Computed values

- Mg4CuZn (I422), (100) surface, 9.8 Å film: r²SCAN mean nearest-neighbour (NN) spacing 2.674 Å, distance between the top and bottom atomic planes of the slab 8.517 Å, shortest interatomic contact 2.576 Å